{"compound": "ZrVO₄F", "space_group": "C2/m, No. 12", "method": "DFT (r2SCAN)", "m_e* along [101̄] [m_e]": 1.0, "electron mass parallel to the b-axis [m_e]": 1.9, "effective electron mass at 19° to the [101] direction [m_e]": 3.6}
{"compound": "CsHgHF6", "space_group": "Cm", "method": "DFT (r2SCAN)", "VB1–VB2 splitting [eV]": 0.52}
{"compound": "Mg₂AgAuGa", "space_group": "P2₁/m, No. 11", "method": "DFT (r2SCAN)", "unscreened Drude plasma energy [eV]": 5.68, "minimum Drude plasma frequency over polarization directions [eV]": 4.52, "lowest-energy plasmon [eV]": 10.86, "localized surface plasmon resonance quality factor −ε_1/ε_2 at 633 nm": 0.82, "α_s (opaque sample) [%]": 27, "T_lum (film thickness 10 nm) [%]": 24}
{"compound": "Y₃RhAg₂", "space_group": "P3̄m1, No. 164", "method": "DFT (r2SCAN)", "remark": "metallic, and in good metals electrons carry most of the heat", "Pugh ratio (K/G)": 2.93, "longitudinal elastic wave velocity (v_l) [km s⁻¹]": 4.14, "shear sound velocity [km s⁻¹]": 2.01, "average sound speed v_avg [km s⁻¹]": 2.25, "Θ_D [K]": 238, "κ_L,min [W/m·K]": 0.57}